DFT results

Crystal & Symmetry & Method & Density [g/cm³] & Energy above competing phases [meV/atom] & Cohesive energy [eV/atom] & States at Fermi level [per eV per atom] \\
\hline
ScAu2Sn & #225 & r²SCAN & 11.81 & 108 & 4.11 & 0.33 \\